Calculated properties

(010) surface of YF3, ligand transfer F* + Hhfac → hfac* + HF, which hands hfac to a top Y atom (originally bonded to 8 F), 1.66 nm² surface cell / r2SCAN+rVV10 (remark: not checked against measurements; the product has a lower form) / reaction energy (from the separated reactants to the separated products): 0.16 eV / desorption energy of the gaseous product: 0.86 eV
bare bixbyite In2O3(111), ligand transfer O* + CCl4 → O-CCl3* + Cl*, which hands Cl to a top In atom (originally bonded to 5 O), 1.78 nm² cell / rev-vdW-DF2//r2SCAN+rVV10 (remark: not checked against measurements; the ligand ends on another atom) / reaction energy (from the separated reactants to the product): -2.59 eV
the reaction HI* → H* + I* on Si-terminated TaSi2(10-12) / rev-vdW-DF2 (remark: not checked against measurements; the surface itself rearranges) / reaction energy (each species adsorbed separately): -1.67 eV
conversion of the ring species cyclo[CCHCHCHCH]* to cyclo[CCCHCHCH]* with release of H* onto Ru(10-11) / rev-vdW-DF2 (remark: not checked against measurements) / reaction energy (each species adsorbed separately): -0.11 eV
clean Cu(111) surface, reaction Hf(OiPr)4 → C12H27HfO4* + H* (by C-H scission; Hf(OiPr)4 = tetraisopropoxohafnium) at a full inhibitor layer of aniline (bound by aniline → C6H6N* + ½ H2; 5.4 per nm²), 1.48 nm² supercell / r2SCAN+rVV10 (remark: not checked against measurements; a surface atom is drawn up, over an unknown barrier; the inhibitors move aside, over an unknown barrier) / reaction energy (from the separated reactants to the adsorbed products): 1.54 eV
the reaction MoF2* → MoF* + F* on Si-terminated hexagonal MoSi2(10-11) / rev-vdW-DF2 (remark: this method puts whole depositions too far uphill) / reaction energy (each species adsorbed separately): -0.53 eV
Si(001)-(2×1)-H surface in which the nearest equivalent top-layer site not bonded to the reaction site holds one Ga atom, reaction H* + H* → H2(g) (recombinative desorption) at the two atoms of one dimer (Si-H and Si-H), no Ga–H bond, A = 2.36 nm² / r2SCAN+rVV10 (remark: not checked against measurements) / reaction energy (to the separated products): 2.17 eV / reaction energy (to the adsorbed products, before desorption): 2.13 eV / desorption energy of the gaseous product: 0.04 eV
clean Mo(110) surface, reaction Ru(EtCp)2 → C14H17Ru* + H* (by C-H scission; Ru(EtCp)2 = bis(ethylcyclopentadienyl)ruthenium) at a full inhibitor layer of butanethiol (bound by BuSH → C4H9S* + ½ H2; 5.9 per nm²), less one molecule per cell,, 1.54 nm² supercell / r2SCAN+rVV10 (remark: not checked against measurements; the inhibitors move aside, over an unknown barrier) / reaction energy (from the separated reactants to the adsorbed products): 0.29 eV
elementary step SiH4(ads) + Br(ads) → SiH3(ads) + HBr(ads) on tetragonal WSi2(112) with Si termination / RPBE//rev-vdW-DF2 (remark: not checked against measurements) / reaction energy (each species adsorbed separately): 0.70 eV
the reaction Ir(CH2CHCH2)3* → Ir(CH2CHCH2)2* + CH2CHCH2* on Ir(211) / rev-vdW-DF2 (remark: this method puts whole depositions too far uphill) / reaction energy (each species adsorbed separately): -1.44 eV
chlorinated m-HfO2(-111) (2.3 terminal Cl/nm², 6.9 bridging Cl/nm²), reaction Cl* + MoOCl4 → MoOCl5* (bound by one of its O in the place of that Cl), 1.31 nm² supercell / rev-vdW-DF2//r2SCAN+rVV10 (remark: not checked against measurements; includes the strain of a crowded layer) / reaction energy (from the separated reactants to the adsorbed products): -0.01 eV
surface reaction CH2CH(O)CH2NC* → CH2CHCH2NC* + O* on the Ni-terminated δ-Ni2Si(100) surface (axes b < a < c) / rev-vdW-DF2 (remark: not checked against measurements) / reaction energy (each species adsorbed separately): -0.75 eV